Computed values

crystal  symmetry  case  theory  mean outward relaxation of the nearest neighbours around the defect [Å]  largest atomic shift in the host crystal [Å]
orthorhombic Nb₃CN₂  Cmc2₁  neutral nitrogen on the carbon site (N_C), 24-atom host supercell  r2SCAN  0.010  0.016